(001)-oriented Pt2Sc2O7 surface (Imma) by r2SCAN -> surface energy γ 1.72 J m-2
BaSn2TeSe2 (P-3m1) by r2SCAN+rVV10 -> volumetric mass density 5.76 g/cm^3, signed distance to the hull of all other phases (positive above) 83 meV/atom, crystal binding energy relative to isolated atoms 3.83 eV atom⁻¹
Hf5Ti2N8 (Immm), compare: mixture by LDA -> volume in the local-density approximation 11.13 Å3/atom, E_f (LDA) -2.037 eV atom⁻¹
manganese monoboride (MnB) (Cmcm), (130)-oriented surface by r2SCAN -> surface energy γ 3.01 J m-2
Ga14O20S (P-1) by the study of doping limits (r2SCAN, against HSE06's band edges) -> p-type doping limit relative to the valence band maximum 1.29 eV, n-type dopability limit below the conduction-band minimum (CBM) -0.55 eV
Zn14InGa3O20 (P2/m), temperature: 1000, phases: crystal by r2SCAN -> V_cryst (AIMD, 1000 K) 11.85 Å3/atom
Ca6Ir (R-3) by r2SCAN -> shear modulus μ 9 GPa, Young's modulus 24 GPa
(211)-oriented half-Heusler LiMgSb surface by r2SCAN+rVV10 -> surface energy γ 0.81 J m-2
NaBi2FeO6 (R3) by r2SCAN+U+rVV10 -> B_0 112 GPa
(100)-oriented antiperovskite Ti3AlC surface by r2SCAN (remark: on the TiAl side of (100), with the saddle 0.32 eV below the gas) -> kinetic barrier to dissociative adsorption of H2O gas with the r2SCAN meta-GGA 0.00 eV
PaO(BO3) (C2/m), (010)-oriented surface by r2SCAN+rVV10 (remark: perhaps lowered by a distortion) -> surface energy γ 0.44 J m-2
palladium(IV) oxide (PdO2) (P-3m1) by r2SCAN+rVV10 -> shear modulus μ 54 GPa, Young's modulus 133 GPa
gold (Au) (R-3) by r2SCAN+rVV10 -> volumetric mass density 18.51 g/cm^3, signed distance to the hull of all other phases (positive above) 58 meV/atom, crystal binding energy relative to isolated atoms 3.76 eV atom⁻¹, D(E_F) 0.28 per eV per atom [experiment: Au (Fm-3m): cohesive energy = 88 kcal/mol (sublimation enthalpy); Au (fc cubic, Fm-3m): density = 19.3 g/cm³ (293 K)]
Ti4IrSe8 (P-3m1) by r2SCAN -> calculated E_g 0.00 eV
K2CeO3 (C2/m) by HSE06 -> calculated smallest direct gap 4.22 eV, calculated fundamental gap including spin–orbit effects 4.11 eV
As2Se2S (Pnma) by r2SCAN+D4 -> shallow-acceptor binding energy (hydrogenic effective-mass model) 46.9 meV, orbit radius of an acceptor-bound hole in the hydrogenic model 4.3 Å, static permittivity ε_s in the screened Coulomb potential of a point charge 41.9